r2SCAN+rVV10 predicts that CF2 adsorbed on hydroxylated bixbyite Y2O3(111), with 3.1 bridging OH per nm² (coverage 0.52 per nm², intact) (remark: at best metastable, as a reacted form is lower in r2SCAN+rVV10) has a net Bader charge on the adsorbate of -0.25 e and a vacuum level shift on adsorption of 0.37 eV. HSE06 on r2SCAN geometries predicts that an O atom (bonded to 2 In and 1 Zn; 2.94 Å from the defect) at interstitial H (charge -1; as a hydroxyl; nearest metals In at 2.4 Å, In at 2.5 Å, Ga at 2.9 Å, Ga at 2.9 Å and In at 3.1 Å) in amorphous In-Ga-Zn oxide (In:Ga:Zn = 4:2:3) (remark: such values missed their lab check; a learned potential made the glass; it may ionize in a larger cell; metals trap two of the electrons, and in HSE06 such forms are almost never as stable as charge +1; includes a lasting rearrangement of the glass) has a quadrupole coupling C_Q of ¹⁷O of 5.27 MHz. LAK + Boltzmann transport with a constant mean free path predicts that LuCu2Si2 (I4/mmm) (r2SCAN structure) (remark: the same calculation in r2SCAN missed its lab check) has an apparent carrier density from the size of the mean Hall coefficient at 295 K of 3.32 ×10²² cm⁻³ and a Hall mobility at 295 K per nm of mean free path of 1.02 cm²/(V s). r2SCAN gives the vacancy–O complex (Va(Se)–O(Se)) in 2H-tungsten diselenide (2H polytype, at the measured lattice, charge 0, atom: W with 1 O at 2.05 Å and 4 Se at 2.53 to 2.54 Å, 2.1 Å from the defect) a Bader charge of W (ground state) of 1.10 e and a change in the Bader charge of W (from the perfect crystal) of 0.00 e. DD-RSH-CAM predicts that an interstitial Pd atom (Pd(i)) in wurtzite gallium nitride (P6_3mc) (remark: a lower state may be missing; a further charge may be stable; this method missed its lab check) has a lowest stable charge of 0.00 e. r2SCAN ΔSCF on r2SCAN+rVV10 geometries gives a surface O atom (bonded to Si, and to Si of the adsorbate; 0.8 Å below the adsorbate-free surface's top heavy atom) beside reacted Si2Cl6 (split into Cl5Si2 (on O) and Cl (on Si)) on dried a-SiO2 with strained, exposed Si atoms and 1.4 free OH groups per nm² (areal coverage of 0.69 per square nanometer) (remark: its lab check passed, but had no case like this; one small patch, and a learned potential made the glass; the surface is metastable, as it has a lower form; other products may be lower) a core-level O 1s binding energy (from the vacuum level of the adsorbate-free surface, calibrated to one measured line) of 538.15 eV, a core-level O 1s binding-energy shift (relative to the substrate's own line) of -0.02 eV, an initial-state part of the O 1s shift (relative to the substrate's own line) of 0.31 eV and a final-state (screening) part of the O 1s shift (relative to the substrate's own line) of -0.33 eV. PBEsol (partly with r2SCAN force constants) + T-matrix gives a Pt-for-Si substitution (Pt(Si)) in 4H-silicon carbide (4H polytype, hexagonal silicon site, q = -1, 3 unpaired spins) (remark: not checked against measurements; the defect's scattering is probably a little low; a weak resonance can come from the cell's size; leaves out scattering by the defect's spin or reorientation; from a small supercell, whose images affect the defect strongly) a resonant phonon-scattering frequency of 2.9 THz. r2SCAN+rVV10 gives an isolated ZnO(0001) slab of 2 cation planes built from the P6_3mc wurtzite phase (2 H⁺ on the negative surface balanced by as many OH⁻ on the positive surface, adsorbed in a 36 Å² (2×2) cell) (remark: not checked against measurements) a spacing between cation layers 1 and 2 (counted from the polarization's positive face) of 2.617 Å. PBE0-D3(BJ) predicts that the gas-phase reaction GaMeCl2 → GaMeCl + Cl (remark: not checked against measurements) has a bond dissociation enthalpy at 298 K of 420.9 kJ/mol and a reaction entropy at 298 K and 1 bar of 133 J/(mol K). r2SCAN-D4//ωB97X-D3(BJ) gives the gas-phase dissociative electron attachment e⁻ + RuMeF3 → RuMeF2⁻ + F (remark: not checked against measurements; a ground state's spin is unsure) a thermochemical threshold energy at 0 K of 1.82 eV. rev-vdW-DF2 gives the dissociation of adsorbed SiCl2F2 into adsorbed SiCl2F and adsorbed F on the Ru/Si-terminated (110) surface of CsCl-type RuSi (remark: DFT didn't follow the whole path) a Si-F distance in the transition state (breaking bond) of 2.13 Å, a magnitude of the transition state's imaginary frequency (rigid slab) of 107 cm-1, a net Bader charge on the adsorbate in the transition state of -0.65 e and a zero-point correction to the forward barrier of -0.05 eV. LAK on r2SCAN geometries predicts that a Ga atom (bonded to 4 O; 2.74 Å from the defect) at an O vacancy holding one H (charge +1; as H on metal; the missing O was bonded to 1 In and 2 Ga; nearest metals In at 1.9 Å, Ga at 2.4 Å, Ga at 2.7 Å, Zn at 3.2 Å and Zn at 3.3 Å) in amorphous InGaZnO_x (In/Ga/Zn molar ratio 2/1/1) (remark: such values missed their lab check; a learned potential made the glass; the sign means little, as η is near 1) has a quadrupole coupling C_Q of ⁷¹Ga of 18.9 MHz. CCSD(T)//ωB97X-D3(BJ) gives the gas-phase dissociative electron attachment e⁻ + SnH2(PMe3) → SnH(PMe3)⁻ + H (remark: not checked against measurements; a ground state's spin is unsure) a thermochemical threshold energy at 0 K of 2.19 eV. HSE06 gives a single H substituting for one O in amorphous Ga–Zn oxide of composition Ga:Zn = 1:2 (mean over 3 sites with 4 Zn around the site, Fermi level at the conduction band minimum, against ½O2 and ½H2) (remark: a learned potential made the glass; not checked against measurements; some of its traps are shallow in r2SCAN, and may ionise in a larger cell) a formation energy (charge -1) of 4.37 eV. r2SCAN predicts that the Al adatom on Al/Au-terminated fluorite AuAl2(110) (bulk-truncated surface) (remark: not checked against measurements; this ideal face wouldn't be stable in equilibrium) has an effective formation energy (against the bulk, stoichiometric crystal at 300 °C) of -0.04 eV. ωB97M(2)//PBE0-D3(BJ) predicts that the gas-phase reaction [NiBr2]2 → 2 NiBr2 (remark: not checked against measurements; a ground state's spin is unsure) has a dissociation enthalpy at 298 K of 131.3 kJ/mol. r2SCAN+rVV10 predicts that Ge(100) slab with O surface coverage of 3.1 atoms per square nanometre, built from the bare p(2×2) surface with buckled dimers (1.28 nm² surface cell) (remark: a rebuilt layer, which a real surface needn't reach; this method missed its lab check on level shifts) has a highest occupied level of the slab (relative to vacuum) of -5.06 eV and a lowest unoccupied level of the slab (relative to vacuum) of -4.31 eV. HSE06 on r2SCAN geometries gives an O atom (bonded to 2 In and 1 Ga; 2.85 Å from the defect) at an O vacancy (charge +2; the missing O was bonded to 1 In and 2 Ga; nearest metals In at 2.0 Å, Ga at 2.7 Å, Ga at 3.0 Å, Ga at 3.2 Å and Ga at 3.7 Å) in low-density a-InGaZnO4 (ρ = 4.75 g/cm³) (remark: such values missed their lab check; a learned potential made the glass; includes a lasting rearrangement of the glass) a quadrupole coupling C_Q of ¹⁷O of 6.61 MHz. rev-vdW-DF2//r2SCAN+rVV10 predicts that the reaction SiH2Cl* + H* → SiH2* + HCl(g) (elimination from an adsorbed fragment; the group's Cl leaves with the other site's H) at two neighbouring atoms of a step's edge (Si-SiH2Cl and Si-H) on otherwise H-covered Si(001)-2×1 with unrebonded SB steps (4.73 nm² cell) (remark: not checked against measurements; a lower path may exist; the path's product lies well above the lowest) has a reverse barrier (from the adsorbed products) of 0.04 eV and an overall barrier (largest rise from any state to a later one, desorption included) of 3.01 eV. ωB97M(2)//PBE0-D3(BJ) predicts that the gas-phase reaction Ca(NH2)2 → Ca(NH2) + NH2 (remark: not checked against measurements) has a bond dissociation enthalpy at 298 K of 311.9 kJ/mol. ωB97X-D3(BJ) predicts that gaseous RuF3(OH) (name: trifluoro(hydroxo)ruthenium) (remark: a ground state's spin is unsure) has a largest F-Ru-O angle of 165 degrees. transition-state theory on rev-vdW-DF2//r2SCAN+rVV10 gives the reaction MoCp2H2 → MoH2(C5H5)* + C5H5* (MoCp2H2 = bis(cyclopentadienyl)dihydridomolybdenum) at a full inhibitor layer of acetylacetone (enol) (bound by Hacac → C5H7O2* + ½ H2; 3.4 per nm²), less one molecule per cell, on pristine (100) surface of TiN (supercell area 1.78 nm², p_gas = 10 Pa) (remark: not checked against measurements; a structure isn't fully relaxed; from a constrained structure, not a true saddle; its electronic state is in doubt; the final products' energy is unknown; with estimated vibrations) a log10 of the net rate per site in s⁻¹, ignoring competing reactions (150 °C) of -42.3, a log10 of the net rate per site in s⁻¹, ignoring competing reactions (250 °C) of -34.3 and a log10 of the net rate per site in s⁻¹, ignoring competing reactions (350 °C) of -28.9. r2SCAN gives an In atom (bonded to 5 O; to 6 O without the defect; 2.69 Å from the defect) at an O vacancy (charge 0; the missing O was bonded to 3 In and 1 Zn; nearest metals Zn at 1.8 Å, In at 2.0 Å, In at 2.5 Å, In at 2.7 Å and Zn at 2.8 Å) in amorphous In-Zn oxide (In:Zn = 1:1) (remark: not checked against measurements; a learned potential made the glass; with the core hole its sign may differ) an initial-state In 1s binding-energy shift (relative to its element's mean in the defect-free film) of -0.15 eV and an initial-state In 1s binding-energy shift (relative to the same atom without the defect) of 0.07 eV. DD-PBE0 gives fluorine incorporated in place of oxygen in an amorphous oxide of In, Ga and Zn in the atomic ratio 2:1:3 (per-site values, averaged) (remark: a learned potential made the glass; not checked against measurements; some of its traps are shallow in r2SCAN, and may ionise in a larger cell) a transition level below conduction band (+1/-1) of -0.65 eV.